Simulation summary

Y3Ag3Zn2 (P-62m) was studied in DFT (r2SCAN), where its CIE L* equals 80, its CIELAB a* equals -4, its b* equals -3 and its chroma C* equals 5.
Within r2SCAN+rVV10, anti-Th3P4-type Pr₄As₃ is found to have a CIE L* of 67, a CIELAB a* of 0.00, a b* of 3 and a chroma C* of 3.
Within r2SCAN+rVV10, InRuBaP (P4/nmm) is found to have a CIE L* of 74, a CIELAB a* of 3, a b* of 8 and a chroma C* of 9.
Within DFT (r2SCAN), ZnLa₂Ca (P4/mmm) is found to have a CIE L* of 83, a CIELAB a* of 1, a b* of 1 and a chroma C* of 2.